[HSE06] BN (space group F-43m), Ni on B's site, charge +1, spin 1, about Cs symmetry, nucleus: B with 4 N at 1.55 to 1.57 Å, 2.58 Å from the atom with the most spin: quadrupole coupling eQVzz/h of ¹¹B = -0.32 MHz, field-gradient asymmetry η = 0.81, net spin on the atom (in its Voronoi cell) = -0.003 electrons, net s spin on the atom (in its PAW sphere) = -0.001 electrons, net p spin on the atom (in its PAW sphere) = -0.007 electrons